Calculations on an isolated Cr⁰–Kr⁰ atom pair (pair energy minus the sum of the isolated-atom energies, lowest state found) with scalar-relativistic MP2 (remark: not checked against measurements; less sure, as one determinant describes the pair poorly) yield a potential energy of interaction with the atoms 1.5 Å apart of 17.08 eV and a potential energy of interaction with the atoms 1.6 Å apart of 11.83 eV.